Calculated properties

We ran r²SCAN on RuO(PO4) [No. 15] and found that its isochoric specific heat at 298 K is 0.538 J/(g K).
When NiSbAsO6 [No. 163] is calculated with r2SCAN+U, the isochoric specific heat at 298 K is 0.448 J/(g K).